Q: What does MGGAC give for Ca2AuO2Br (11-20) [No. 166] (t_film = 7.5 Å)?
A: The IP is 4.61 eV.

Task: estimate the rMS-RPBEl result for CsNaPH (11-20) [No. 156] (t_film = 10.2 Å).
Answer: IP 2.65 eV

Q: What does HSE06 give for Na2PdSe2 (100) [No. 36] (t_film = 7.4 Å)?
A: The IP is 4.07 eV.

Q: What does LDA give for a sheet of PoBiBr [P3m1] (1 layer) (remark: doubtful)?
A: The IP is 5.78 eV.

Task: estimate the HSE06 result for the (100) surface of Fr2TaOCl5 [I4mm] (3.5 Å film).
Answer: IP 7.28 eV

Task: estimate the r2SCAN+D4 result for ordered InP0.4As0.6 (100) [No. 119] (t_film = 4.2 Å).
Answer: IP 5.33 eV

Q: What does HSE06 give for pseudobrookite-type Sc2TiO5 (010) (t_film = 10.2 Å)?
A: The IP is 7.86 eV.

Task: estimate the MS1 result for Fr2PoCl4Br2 (100) [No. 139] (t_film = 7.7 Å).
Answer: IP 6.90 eV

Task: estimate the HSE03 result for the (110) surface of SrAuAs [I41md] (6.2 Å film).
Answer: IP 3.86 eV

Q: What does HSE06 give for In2Ga3As3Sb2 (100) [No. 44] (t_film = 4.2 Å)?
A: The IP is 5.41 eV.

Q: What does PBEsol give for the (100) surface of CuNb2O6 [P-1] (10.9 Å film) (remark: not the ground state)?
A: The IP is 5.71 eV.

Task: estimate the HSE06 result for Cd2HgS2Te (100) [No. 119] (t_film = 10.8 Å).
Answer: IP 5.77 eV

Q: What does r2SCAN give for perovskite SrHfS3 (100) [No. 62] (t_film = 7.0 Å)?
A: The IP is 6.23 eV.

Q: What does rVV10 give for a 2D form of Mo2SSe2Te [No. 8] (3L) (remark: doubtful)?
A: The IP is 4.47 eV.

Q: What does r2SCAN+rVV10 give for a 2D form of SrBiSe2F (remark: doubtful: the cell's symmetry or starting geometry may have kept it from a lower structure)?
A: The IP is 5.37 eV.

Q: What does LDA give for the (110) surface of Pb4SnTe5 [I4/mmm] (9.6 Å film)?
A: The IP is 4.70 eV.

Q: What does r2SCAN give for antifluorite Li2O (110) (t_film = 14.6 Å)?
A: The IP is 5.11 eV.

Task: estimate the r2SCAN+D3(BJ) result for a sheet of NbS2H [R3m] (4 layers) (remark: doubtful).
Answer: IP 6.32 eV

Q: What does MS2 give for a sheet of SiTe [Cmc21] (3 layers)?
A: The IP is 4.60 eV.

Q: What does PBEsol give for K2NiF4-type Ca2SiO4 (001) [No. 139] (t_film = 17.4 Å)?
A: The IP is 4.02 eV.

Task: estimate the PBEsol result for the (100) surface of SrScSb [P4/nmm] (4.5 Å film).
Answer: IP 2.94 eV

Task: estimate the WC result for a 2D form of ordered PtS1.5Se0.5.
Answer: IP 6.09 eV

Task: estimate the PBEsol result for KAsF6 (001) [No. 12] (t_film = 16.8 Å).
Answer: IP 9.68 eV

Q: What does HSE06 give for Sr2Cu2ZnO2Se2 (100) [No. 139] (t_film = 8.1 Å)?
A: The IP is 4.39 eV.

Q: What does r2SCAN give for the (010) surface of Mg2GeO4 [Pbam] (4.5 Å film)?
A: The IP is 6.00 eV.

Q: What does HSE06 give for K2MoO2S2 (001) [No. 15] (t_film = 4.1 Å)?
A: The IP is 6.27 eV.

Task: estimate the HSE06 result for CaInO2Cl (100) [No. 12] (t_film = 10.8 Å).
Answer: IP 7.28 eV

Q: What does sX-LDA give for Al2Te3 (010) [No. 9] (t_film = 12.7 Å)?
A: The IP is 5.55 eV.

Q: What does HSE06 give for Ag2AlBSe4 (100) [No. 82] (t_film = 14.4 Å)?
A: The IP is 6.13 eV.

Task: estimate the rSCAN result for a 2D form of ordered GaTe0.5S0.5 [No. 186] (2L) (remark: doubtful).
Answer: IP 4.60 eV

Q: What does rVV10 give for a 2D form of CrSCl [No. 59] (2L)?
A: The IP is 6.31 eV.

Q: What does HISS give for a 2D form of Ga4TeSeS2 [No. 6] (layer number N = 1) (remark: doubtful)?
A: The IP is 6.05 eV.